{"formula": "NbTaO4", "sg": "#160", "xc": "HSE06+D3(BJ)", "calculated band-gap energy [eV]": 0.00}
{"formula": "Ni7Cd", "sg": "Fm-3m", "case": "on the lattice of Ni7Zn", "xc": "DFT (PBEsol)", "remark": "doubtful", "total magnetic moment per atom [μB/atom]": 0.37}
{"formula": "MoWNbS6", "sg": "#8", "xc": "rVV10", "density of states within about 0.2 eV of the Fermi energy [states/eV per atom]": 0.344, "arithmetic mean of the Voigt and Reuss shear moduli [GPa]": 34.88, "aggregate Young's modulus Y (VRH) [GPa]": 86.90, "isotropic Poisson ratio (VRH)": 0.246}
{"formula": "Mn6PtPd", "sg": "Fm-3m", "xc": "PBEsol+SOC", "density of states within about 0.2 eV of the Fermi energy [states/eV per atom]": 1.292, "largest on-site spin moment [Bohr magnetons]": 0.474, "largest single-atom μ_orb (magnitude) [Bohr magnetons]": 0.017}
{"formula": "SnIr3Ca2", "sg": "#166", "xc": "DFT (PBEsol)", "density of states within about 0.2 eV of the Fermi energy [states/eV per atom]": 0.847}
{"formula": "InGa3Sb3As", "sg": "R3m", "xc": "PET-OMAD-S (machine-learned potential)", "remark": "without LO-TO splitting", "highest phonon wavenumber at q = 0 (without LO–TO splitting) [cm⁻¹]": 238}
{"formula": "silver gallium sulfide (AgGaS2)", "sg": "#156", "case": "constrained to the AgAlS2 lattice", "xc": "DFT (PBEsol)", "elastic modulus C33 [GPa]": 212.8, "elastic modulus C44 [GPa]": 16.12, "isotropic Poisson ratio (VRH)": 0.365, "vL (polycrystal) [km/s]": 4.876, "vt (polycrystal) [km/s]": 2.251, "θD from elastic constants [K]": 288.8, "experiment": "unstrained AgGaS2 (I-42d): Poisson's ratio 0.37, Debye temperature 255 K (T → 0 K)"}
{"formula": "AgAu8", "sg": "#139", "xc": "DFT (PBEsol)", "V/N [Å³ per atom]": 16.9}
{"formula": "AlCoRu6", "sg": "#200", "xc": "GAM", "density of states within about 0.2 eV of the Fermi energy [states/eV per atom]": 1.291, "spin polarization near the Fermi level [%]": 2.16, "largest on-site spin moment [Bohr magnetons]": 1.954}
{"formula": "InScY6N8", "sg": "#10", "case": "-0.8% uniaxial strain parallel to [100]", "xc": "DFT (PBEsol)", "calculated band-gap energy [eV]": 0.40}
{"formula": "Ga5SiTe4", "sg": "I4/m", "xc": "hybrid DFT (HSE06)", "calculated band-gap energy [eV]": 0.00}
{"formula": "SnAu2SbBi2", "sg": "#8", "case": "at 2 gigapascals", "xc": "DFT (r2SCAN)", "remark": "doubtful: the k-mesh, or the interpolation on it, may be too coarse", "density of states within about 0.2 eV of the Fermi energy [states/eV per atom]": 0.341}